Computed values

r²SCAN predicts that Sc6ZnCd4Si [Amm2] has a ΔEf of -0.39 eV/atom. r²SCAN gives SiGe3 [I-42d] a ΔEf of 0.01 eV/atom. mBEEF gives PdNiP [P4/nmm] (remark: doubtful: it includes the strain energy of another functional's geometry) a ΔEf of -0.44 eV/atom. r²SCAN predicts that TaRuSi [Pnma] has a ΔEf of -0.71 eV/atom.